Computed values

4H-SiC, Au substitutional on Si (AuSi), 4H polytype, charge -3, on the Si site with 4 C at 1.89 to 1.90 Å, atom: C with 3 Si at 1.80 Å and 1 Au at 2.18 Å, 2.2 Å from the defect by r²SCAN ΔSCF (remark: such values missed their lab check) -> C 1s core-level shift relative to the same site in the perfect crystal -2.21 eV, C 1s core-level shift with respect to the site-averaged pristine bulk value -2.23 eV, initial-state C 1s binding-energy shift with respect to the corresponding site in the pristine crystal -2.00 eV, final-state term of the C 1s CLS (referenced to the equivalent site in the defect-free bulk) -0.21 eV